Simulation summary

Cu1 Ga5 Ni6 [Cmmm]
functional: DFT (r2SCAN)
shear modulus: 39.8 GPa
Young's modulus: 111 GPa
Poisson ratio: 0.40
density: 9.01 g/cm³
hydrostatic bulk modulus: 176 GPa
universal anisotropy index: 22

Sr2SnAsP [P21/m]
functional: r²SCAN+rVV10
theoretical band gap: 0.54 eV